Computed values

γ-BeLi2SiO4 | hybrid DFT (HSE06) | calculated band gap 7.69 eV
Ta5B6(101) surface [Cmmm, #65] | DFT (r2SCAN) | surface energy 3.09 J/m2
ordered PdSe0.5S0.5 [P-4m2, #115] | r2SCAN+rVV10 | volume 20.0 Å³/atom
InCu2Er(110) surface [Fm-3m, #225] | DFT (r2SCAN) | surface energy 1.39 J/m2